{"formula": "InTi4P3", "sg": "P63/mmc", "xc": "r2SCAN", "ρ_calc [g/cm^3]": 4.915, "mean nearest-neighbor separation [Å]": 2.497, "cell length a [Å]": 3.473, "unit cell dimension c [Å]": 25.82, "mean bond length between the P site and its 6 nearest neighbours [Å]": 2.455}
{"formula": "Sn3WSe8", "sg": "P2/m", "xc": "rev-vdW-DF2", "ρ_calc [g/cm^3]": 6.440, "mean nearest-neighbor separation [Å]": 2.654, "cell length a [Å]": 6.805, "b [Å]": 3.744, "unit cell dimension c [Å]": 11.86, "conventional unit cell angle β [°]": 91.13}
{"formula": "CoPt4Cu3", "sg": "P3m1", "xc": "PBEsol", "ρ_calc [g/cm^3]": 16.00, "mean nearest-neighbor separation [Å]": 2.585, "cell length a [Å]": 2.683, "unit cell dimension c [Å]": 17.15, "mean bond length between the Pt site and its 12 nearest neighbours [Å]": 2.689}
{"formula": "Pt3Ag5", "sg": "P4/mmm", "xc": "r2SCAN", "ρ_calc [g/cm^3]": 14.21, "mean nearest-neighbor separation [Å]": 2.805, "cell length a [Å]": 2.811, "unit cell dimension c [Å]": 16.64, "shortest Pt–X distance (X any atom) [Å]": 2.796}
{"formula": "rutile-type silicon(IV) oxide", "expt.": "density 4.3 g/cm³ (stishovite), a = 4.18, c = 2.67 Å (stishovite, 298 K)", "xc": "HSE06", "ρ_calc [g/cm^3]": 4.290, "mean nearest-neighbor separation [Å]": 1.756, "cell length a [Å]": 4.180, "unit cell dimension c [Å]": 2.662, "shortest Si–X distance (X any atom) [Å]": 1.756}
{"formula": "BiInNa2I6", "sg": "R3", "xc": "r2SCAN", "ρ_calc [g/cm^3]": 4.484, "mean nearest-neighbor separation [Å]": 3.152, "cell length a [Å]": 8.052, "unit cell dimension c [Å]": 22.38, "mean bond length between the I site and its 4 nearest neighbours [Å]": 3.254}
{"formula": "Pb3BeS4", "sg": "P-43m", "xc": "r2SCAN", "ρ_calc [g/cm^3]": 5.462, "mean nearest-neighbor separation [Å]": 2.427, "cell length a [Å]": 6.133, "mean bond length between the Pb site and its 4 nearest neighbours [Å]": 2.855}
{"formula": "Ni3Ag3Co2", "sg": "Amm2", "xc": "PBEsol", "ρ_calc [g/cm^3]": 10.01, "mean nearest-neighbor separation [Å]": 2.486, "cell length a [Å]": 2.612, "b [Å]": 11.78, "unit cell dimension c [Å]": 6.660, "mean bond length between the Ni site and its 11 nearest neighbours [Å]": 2.566}
{"formula": "Pt5Ni2RhRu2", "sg": "R-3m", "xc": "r2SCAN", "ρ_calc [g/cm^3]": 16.36, "mean nearest-neighbor separation [Å]": 2.519, "cell length a [Å]": 4.308, "unit cell dimension c [Å]": 26.48, "mean first-shell distance at the Pt site [Å]": 2.809}
{"formula": "Zn2Ag3Cu3Ba8", "sg": "P1", "xc": "r2SCAN", "ρ_calc [g/cm^3]": 5.130, "mean nearest-neighbor separation [Å]": 2.980, "cell length a [Å]": 6.638, "b [Å]": 6.640, "unit cell dimension c [Å]": 13.63, "mean first-shell distance at the Ag site [Å]": 2.796}
{"formula": "Co3Ru4", "sg": "I4/mmm", "xc": "r2SCAN", "ρ_calc [g/cm^3]": 10.95, "mean nearest-neighbor separation [Å]": 2.532, "cell length a [Å]": 2.708, "unit cell dimension c [Å]": 24.04, "mean bond length between the Co site and its 12 nearest neighbours [Å]": 2.584}
{"formula": "Al2PSb", "sg": "P1", "xc": "HSE06", "ρ_calc [g/cm^3]": 3.496, "mean nearest-neighbor separation [Å]": 2.447, "cell length a [Å]": 7.107, "b [Å]": 7.117, "unit cell dimension c [Å]": 8.227}
{"formula": "CdGe2Br6", "sg": "C2/m", "xc": "r2SCAN+rVV10", "ρ_calc [g/cm^3]": 4.667, "mean nearest-neighbor separation [Å]": 2.797, "b [Å]": 3.991, "unit cell dimension c [Å]": 7.834, "conventional unit cell angle β [°]": 101.6, "mean bond length between the Cd site and its 6 nearest neighbours [Å]": 2.790}
{"formula": "Cr2WTaC4", "sg": "C2/m", "xc": "PBEsol", "ρ_calc [g/cm^3]": 11.22, "mean nearest-neighbor separation [Å]": 2.048, "cell length a [Å]": 9.670, "b [Å]": 3.039, "unit cell dimension c [Å]": 5.290, "conventional unit cell angle β [°]": 100.3}
{"formula": "C26H16O2", "sg": "P2/c", "xc": "r2SCAN+D3(BJ)", "ρ_calc [g/cm^3]": 1.461, "mean nearest-neighbor separation [Å]": 1.165, "cell length a [Å]": 19.21, "b [Å]": 6.026, "unit cell dimension c [Å]": 7.130, "conventional unit cell angle β [°]": 96.85}
{"formula": "Nb3SnGe5", "sg": "C2", "xc": "r2SCAN", "ρ_calc [g/cm^3]": 8.275, "mean nearest-neighbor separation [Å]": 2.681, "cell length a [Å]": 5.054, "b [Å]": 8.775, "unit cell dimension c [Å]": 6.884, "conventional unit cell angle β [°]": 90.36}
{"formula": "copper(II) cyanamide", "sg": "P63/mmc", "xc": "r2SCAN", "ρ_calc [g/cm^3]": 4.256, "mean nearest-neighbor separation [Å]": 1.455, "cell length a [Å]": 3.173, "unit cell dimension c [Å]": 9.271, "mean bond length between the Cu site and its 6 nearest neighbours [Å]": 2.130}
{"formula": "Ga2MgSiN4", "sg": "Pmm2", "xc": "r2SCAN", "ρ_calc [g/cm^3]": 4.646, "mean nearest-neighbor separation [Å]": 1.825, "cell length a [Å]": 3.119, "b [Å]": 6.444, "unit cell dimension c [Å]": 4.408, "mean bond length between the Si site and its 4 nearest neighbours [Å]": 1.784}
{"formula": "PbSnSSe", "sg": "P2/m", "xc": "r2SCAN", "ρ_calc [g/cm^3]": 6.712, "mean nearest-neighbor separation [Å]": 2.984, "cell length a [Å]": 7.351, "b [Å]": 4.242, "unit cell dimension c [Å]": 7.353, "conventional unit cell angle β [°]": 109.5}
{"formula": "disodium sulfite", "sg": "P21/c", "expt.": "Na2SO3 (P-3): density 2.633 g/cm³ (288 K)", "xc": "r2SCAN", "ρ_calc [g/cm^3]": 2.720, "mean nearest-neighbor separation [Å]": 1.804, "cell length a [Å]": 5.436, "b [Å]": 6.012, "unit cell dimension c [Å]": 10.85, "conventional unit cell angle β [°]": 119.8}
{"formula": "Bi4SrO6Br2", "sg": "I4/mmm", "xc": "r2SCAN+D3(BJ)", "ρ_calc [g/cm^3]": 7.930, "mean nearest-neighbor separation [Å]": 2.409, "cell length a [Å]": 3.939, "unit cell dimension c [Å]": 31.82, "mean bond length between the Sr site and its 8 nearest neighbours [Å]": 2.554}
{"formula": "In9Ir2Sr", "sg": "P6/mmm", "xc": "r2SCAN", "ρ_calc [g/cm^3]": 8.505, "mean nearest-neighbor separation [Å]": 2.846, "cell length a [Å]": 8.934, "unit cell dimension c [Å]": 4.252, "mean bond length between the Sr site and its 20 nearest neighbours [Å]": 4.059}
{"formula": "PtFeO3", "sg": "Cmmm", "xc": "r2SCAN", "ρ_calc [g/cm^3]": 9.120, "mean nearest-neighbor separation [Å]": 1.951, "cell length a [Å]": 6.903, "b [Å]": 9.913, "unit cell dimension c [Å]": 3.182, "mean bond length between the Fe site and its 4 nearest neighbours [Å]": 1.988}
{"formula": "CuScSeTe", "sg": "R3m", "xc": "r2SCAN", "ρ_calc [g/cm^3]": 4.833, "mean nearest-neighbor separation [Å]": 2.578, "cell length a [Å]": 4.343, "unit cell dimension c [Å]": 19.88, "mean bond length between the Sc site and its 4 nearest neighbours [Å]": 2.653}